DFT results

With r2SCAN+D4, we obtain for bismuth monoselenide [P-3m1] a heat of formation of -0.30 eV atom⁻¹.
With optB86b-vdW, we obtain for dibarium nitride [P63mc] a heat of formation of -0.59 eV atom⁻¹.
Calculations on W7Ca8TeO32 [P-4] with DFT (r2SCAN) yield a heat of formation of -2.75 eV atom⁻¹.
With r2SCAN+rVV10, we obtain for Al7Ga6MoSb6As7P [R3] a heat of formation of -0.25 eV atom⁻¹.
Calculations on BiNi2V [I4/mmm] with DFT (r2SCAN) yield a heat of formation of -0.04 eV atom⁻¹.
With r2SCAN+rVV10, we obtain for Zn4Pt4La3Ba2Rb3C12 [P-3m1] a heat of formation of -0.42 eV atom⁻¹.
With DFT (r2SCAN), we obtain for NiYSi [I41md] a heat of formation of -0.84 eV atom⁻¹.
With r2SCAN+rVV10, we obtain for ordered Hg0.5Cd0.5Te [I-42d] a heat of formation of -0.33 eV atom⁻¹.
Calculations on phenakite-type Be2GeO4 with hybrid DFT (HSE06) yield a heat of formation of -2.39 eV atom⁻¹.
Calculations on BiAsO3 [P2/c] with r2SCANh yield a heat of formation of -1.24 eV atom⁻¹.
Calculations on CrB-type CoTh with r2SCAN+rVV10 yield a heat of formation of -0.17 eV atom⁻¹.
With r2SCAN+rVV10, we obtain for In17EuSbSe8S9 [P3m1] a heat of formation of -0.58 eV atom⁻¹.
With DFT (r2SCAN), we obtain for HfPtAs [F-43m] a heat of formation of -0.76 eV atom⁻¹.
With r2SCAN+rVV10, we obtain for Pd2Lu3 [I4/mmm] a heat of formation of -0.72 eV atom⁻¹.
Calculations on Sn4InNi3Sb [P3m1] with DFT (r2SCAN) yield a heat of formation of -0.04 eV atom⁻¹.
With r2SCAN+rVV10, we obtain for Ba3Ge2H2O6 [R-3m] a heat of formation of -2.19 eV atom⁻¹.